Calculated properties

Crystal	System	Theory	Remark	Result
4H-silicon carbide	pair made of phosphorus replacing carbon and phosphorus replacing silicon, 4H polytype, charge 0, Cs symmetry, local vibrational mode: the 3rd highest of 3, mostly of atoms other than the defect's P, in a phonon gap	r²SCAN	its lab check passed, but had no case like this	harmonic vibrational frequency 706 cm⁻¹
Ir(111) with no preadsorbed species	band of the C-C stretch of CH bonded to two C and Ir (mixed with the bend of CH bonded to two C and Ir; the highest in wavenumber of 3 such; one mode per cell) at the reacting site after the step RuCp2 → Ru(C5H5)* + C5H5*, simulation cell of 1.0 nm²	r2SCAN+rVV10	such values missed their lab check in r2SCAN+rVV10; the product may have lower forms	harmonic frequency 1314 cm⁻¹